DFT results

cubic zirconium aluminum oxide (Zr$_6$Al$_2$O) [Fm-3m, cubic] was studied in DFT (r2SCAN) (remark: the crystal is unstable), where its energy released on reaction with solid magnesium equals 1.48 eV per Mg atom.

Within r2SCAN+rVV10, Ti3CN [R3m] is found to have an energy released on reaction with solid magnesium of 0.00 eV per Mg atom and a weight gain in the first step of magnesium uptake of 0.0 %.

Within DFT (r2SCAN), cubic scandium magnesium oxide (Sc$_3$MgO) [Pm-3m, cubic] is found to have an energy released on reaction with solid magnesium of 0.02 eV per Mg atom and a weight gain in the first step of magnesium uptake of 83.2 %.

Within DFT (r2SCAN), NdMg3Pt2 [P6/mmm] (remark: the crystal is unstable) is found to have an energy released on reaction with solid magnesium of 0.80 eV per Mg atom.

Zr3SiB5 [P-62m] was studied in DFT (r2SCAN) (remark: the crystal is unstable), where its energy released on reaction with solid magnesium equals 1.56 eV per Mg atom.

Y3Ga2Te2 [P-6m2] was studied in r2SCAN+rVV10 (remark: the crystal is unstable), where its energy released on reaction with solid magnesium equals 0.05 eV per Mg atom.

Within DFT (r2SCAN), trigonal TaNbCH [P3m1, trigonal] is found to have an energy released on reaction with solid magnesium of 0.39 eV per Mg atom and a weight gain in the first step of magnesium uptake of 1.7 %.

HoB3 [Pmc21] was studied in DFT (r2SCAN) (remark: the crystal is unstable), where its energy released on reaction with solid magnesium equals 0.02 eV per Mg atom.

Within DFT (r2SCAN), cubic erbium trialuminide [Pm-3m, cubic] is found to have an energy released on reaction with solid magnesium of 0.00 eV per Mg atom and a weight gain in the first step of magnesium uptake of 0.0 %.

tetragonal titanium aluminum nitride (Ti$_2$AlN) [P4/nmm, tetragonal] was studied in DFT (r2SCAN), where its energy released on reaction with solid magnesium equals 0.00 eV per Mg atom and its weight gain in the first step of magnesium uptake equals 0.0 %.

Within DFT-PBEsol, NdPtAl3 [I4mm] (species: Mg, start: crystal) (remark: the crystal is unstable) is found to have an energy released on reaction with solid magnesium of 0.09 eV per Mg atom.

rhombohedral yttrium monoxide [R-3m, rhombohedral] was studied in DFT (r2SCAN) (remark: the crystal is unstable), where its energy released on reaction with solid magnesium equals 0.76 eV per Mg atom.

Within DFT (r2SCAN), TiNbB2 [Amm2] is found to have an energy released on reaction with solid magnesium of 0.00 eV per Mg atom and a weight gain in the first step of magnesium uptake of 0.0 %.

hexagonal niobium molybdenum boride (Nb$_3$MoB$_8$) [P6/mmm, hexagonal] was studied in DFT (r2SCAN) (remark: the crystal is unstable), where its energy released on reaction with solid magnesium equals 1.52 eV per Mg atom.

Within r2SCAN+rVV10, hexagonal Y$_2$CTe [P6$_3$/mmc, hexagonal] is found to have an energy released on reaction with solid magnesium of 0.00 eV per Mg atom and a weight gain in the first step of magnesium uptake of 0.0 %.

Within DFT (r2SCAN), cubic hafnium tantalum oxide (Hf$_3$TaO) [Pm-3m, cubic] (remark: the crystal is unstable) is found to have an energy released on reaction with solid magnesium of 1.19 eV per Mg atom.

YSc3O [P21/c] was studied in DFT (r2SCAN) (remark: the crystal is unstable), where its energy released on reaction with solid magnesium equals 1.01 eV per Mg atom.